Simulation summary

## Bi3RhO7 (110) surface (C222_1, #20), 3 O termination above Bi2Rh2 and, on the other side, 2 O termination above 2 O and 2 Bi
DFT (r2SCAN) results
averaged surface energy E_surf: 0.66 J m⁻²
mean tensile surface stress τ (in-plane average): 0.8 N/m

## Fe3O4 (Imma), (011) surface, ending in Fe over Fe and 4 O and, on the other side, ending in Fe over 4 O
DFT (r2SCAN) results
averaged surface energy E_surf: 1.41 J m⁻²
mean tensile surface stress τ (in-plane average): -3.2 N/m

## La2Co3NiP4 (100) surface (P-4m2, #115), LaCo2P2 termination above LaCoNiP2 and, on the other side, LaCoNiP2 termination above LaCo2P2
DFT (r2SCAN) results
averaged surface energy E_surf: 1.29 J m⁻²
mean tensile surface stress τ (in-plane average): 2.2 N/m

## YMg10Ag2 (010) surface (Fmmm, #69), 2 Mg termination above 2 Mg and 2 Ag and, on the other side, YMg2 termination above 2 Mg
DFT (r2SCAN) results
averaged surface energy E_surf: 0.96 J m⁻²
mean tensile surface stress τ (in-plane average): 0.6 N/m